Simulation summary

| Compound | Symmetry | Theory | Result |
|---|---|---|---|
| monoclinic Fe$_{2}$CoRuSb$_{8}$ | P2/m | r2SCAN meta-GGA | mean Fe Bader volume 13.1 Å3; mean Co Bader volume 13.5 Å3; mean Ru Bader volume 18.3 Å3; mean Sb Bader volume 23.8 Å3 |
| tetragonal TlCu$_{4}$S$_{3}$ | P4/mmm | r2SCAN meta-GGA | mean Tl Bader volume 27.9 Å3; mean Cu Bader volume 12.2 Å3; mean S Bader volume 21.1 Å3 |
| Sr5Pd2Ag2 | Cmce | r2SCAN meta-GGA | mean Sr Bader volume 22.4 Å3; mean Pd Bader volume 38.7 Å3; mean Ag Bader volume 45.8 Å3 |
| monoclinic BaNi$_{2}$Sn$_{2}$ | C2/m | r2SCAN meta-GGA | mean Ba Bader volume 27.3 Å3; mean Ni Bader volume 16.9 Å3; mean Sn Bader volume 27.7 Å3 |
| monoclinic CrCmOS$_{2}$ | C2/m | r2SCAN meta-GGA | mean Cr Bader volume 9.4 Å3; average Bader volume of Cm 17.4 Å3; mean O Bader volume 11.4 Å3; mean S Bader volume 22.2 Å3 |
| hexagonal ScPdGe | P$\bar{6}$2m | r2SCAN meta-GGA | mean Sc Bader volume 11.1 Å3; mean Pd Bader volume 20.2 Å3; mean Ge Bader volume 20.0 Å3 |
| CaHfZrIr2 | I-4m2 | r2SCAN meta-GGA | mean Ca Bader volume 14.6 Å3; mean Hf Bader volume 16.0 Å3; mean Zr Bader volume 15.4 Å3; mean Ir Bader volume 32.4 Å3 |
| tetragonal SrGdFe$_{4}$C$_{4}$ | P4/mmm | r2SCAN meta-GGA | mean Sr Bader volume 17.6 Å3; mean Gd Bader volume 16.2 Å3; mean Fe Bader volume 9.5 Å3; mean C Bader volume 12.3 Å3 |